compound & case & theory & quadrupole coupling eQVzz/h of ⁶⁹Ga [MHz] & net spin on the atom (in its Voronoi cell) [electrons] \\
\hline
GaN (gallium(III) nitride) & Ca at the Ga position, charge +1, spin 1, about Cs symmetry, nucleus: Ga with 4 N at 1.93 to 1.95 Å, 3.4 Å from the atom with the most spin, mean of 2 alike & DD-PBE0 on HSE06 geometries & -4.12 & -0.002 \\